Calculations on a Pb-for-Sb substitution in A15 SbV3 (Pm-3n) (1 in every 8 substituted) with DFT-HSE06 yield a density of states within about 0.4 eV of the Fermi level of 0.405 states/eV per atom.
With HISS+SOC, we obtain for the monoclinic ordered AgTe0.5S1.5 (010) surface (Cc) (11.4 Å thick film) a calculated band gap of 2.8 eV.